Calculated properties

Within r2SCAN+rVV10, a Sn(S) center in Ge₄SeS₃ (P1̄, no. 2) (an ordered alloy, on the 2i site with 3 Ge neighbours at a mean 2.43 Å) (remark: this charge state isn't settled) is found to have a local moment on the Sn atom (charge +3, in its PAW sphere) of 0.10 μB, a local moment on the Sn atom (charge +1, in its PAW sphere) of 0.13 μB and a local moment on the Sn atom (charge -1, in its PAW sphere) of 0.19 μB.